Simulation summary

Crystal & Case & Theory & Remark & Result \\
\hline
clean (10-10) surface of AlN following HCl adsorption to a coverage of 1.1 molecules/nm² & in-plane supercell area: 0.93 nm2 & r2SCAN+rVV10 & from a provisional projection & ICOHP_avg,before of retained N–Al back bonds for surface N that ends up bonded to 1 added H -6.81 eV; average N-Al back-bond ICOHP after surface modification (unbroken bonds, surface N with 1 added H) -5.45 eV \\
HF-adsorbed a-Al2O3 (7.2 HF/nm², initially bare surface) & in-plane supercell area: 1.11 nm2 & r2SCAN+rVV10 & a rebuilt layer, which a real surface needn't reach; from a provisional projection; one patch of a glass that a learned potential made & ICOHP_avg,before of retained O–Al back bonds for surface O that ends up bonded to 1 added H -6.54 eV; average O-Al back-bond ICOHP after surface modification (unbroken bonds, surface O with 1 added H) -5.35 eV \\
initially bare Al(111), after adsorbing 3.6 Br per nm² & 0.83 nm² cell & r2SCAN+rVV10 & from a provisional projection & back-bond strength as mean ICOHP before modification, Al–Al bonds that stay intact at surface Al bonding to 1 added Br -1.97 eV; bond-averaged ICOHP for intact back bonds from surface Al with 1 added Br to neighboring Al, after modification -1.78 eV \\